Simulation summary

Calculations on a Ga atom (bonded to 4 O at 1.81 to 1.89 Å) in InGaZnO₄ (amorphous, quench rate = 270 K/ps) (defect-free, melt-quenched sample 8) with LAK on r²SCAN geometries (remark: such values missed their lab check; a learned potential made the glass) yield a ⁷¹Ga quadrupolar coupling constant C_Q of 14.4 MHz.